{"compound": "AgCuFr₂Te₄Ti", "space_group": "C222, no. 21", "method": "PET-MAD-S 1.6+D3(BJ) (machine-learned potential)", "formation enthalpy [eV atom⁻¹]": -0.8}
{"compound": "Mn₄ScTi", "space_group": "F-43m, no. 216", "method": "AM05", "remark": "doubtful: it includes the strain energy of another functional's geometry", "formation enthalpy [eV atom⁻¹]": 0.2}
{"compound": "GeNiPd", "space_group": "P4/nmm, no. 129", "method": "PET-OMat-S (machine-learned potential)", "formation enthalpy [eV atom⁻¹]": -0.5}
{"compound": "LaInAlGe2", "space_group": "P3m1", "method": "MS0", "remark": "doubtful: it includes the strain energy of another functional's geometry", "formation enthalpy [eV atom⁻¹]": -0.4}
{"compound": "lanthanum silver oxysulfide (LaAgOS)", "space_group": "Cmme, no. 67", "method": "TPSS", "remark": "doubtful: it includes the strain energy of another functional's geometry", "formation enthalpy [eV atom⁻¹]": -2.0}
{"compound": "In5Ga2As7", "space_group": "I-4m2", "method": "LDA", "remark": "doubtful: it includes the strain energy of another functional's geometry", "formation enthalpy [eV atom⁻¹]": -0.2}
{"compound": "ordered Ba₀.₂₅Sr₀.₇₅InN", "space_group": "I4mm, no. 107", "method": "r²SCAN+SOC", "formation enthalpy [eV atom⁻¹]": -0.6}
{"compound": "AsCa₃F₃", "space_group": "P2₁/m, no. 11", "method": "r2SCAN", "formation enthalpy [eV atom⁻¹]": -3.1}
{"compound": "ordered Si₀.₅Ge₁.₅N₂O", "space_group": "P1, no. 1", "method": "r2SCAN", "formation enthalpy [eV atom⁻¹]": -0.9}
{"compound": "ordered AlAs₀.₈Sb₀.₂", "space_group": "R3m, no. 160", "method": "PET-OMAD-S (machine-learned potential)", "formation enthalpy [eV atom⁻¹]": -0.3}
{"compound": "BiIn₂LaS₂Te₂", "space_group": "P2/m, no. 10", "method": "PET-OMat-S (machine-learned potential)", "formation enthalpy [eV atom⁻¹]": -0.8}
{"compound": "BiLa₆Se₁₂", "space_group": "R-3, no. 148", "method": "BEEF-vdW", "remark": "doubtful: it includes the strain energy of another functional's geometry", "formation enthalpy [eV atom⁻¹]": -1.6}
{"compound": "BN₃Zr₄", "space_group": "Pm-3m, no. 221", "method": "HSE06", "formation enthalpy [eV atom⁻¹]": -1.6}
{"compound": "Br₆CdTi", "space_group": "R-3, no. 148", "method": "SevenNet-l3i5 (machine-learned potential)", "formation enthalpy [eV atom⁻¹]": -1.1}
{"compound": "PdRu7Si4", "space_group": "I-42m", "method": "r2SCAN", "formation enthalpy [eV atom⁻¹]": -0.2}
{"compound": "ordered Cd₀.₇₅Hg₀.₂₅S₀.₂₅Te₀.₇₅", "space_group": "P3m1, no. 156", "method": "HSE06", "formation enthalpy [eV atom⁻¹]": -0.5}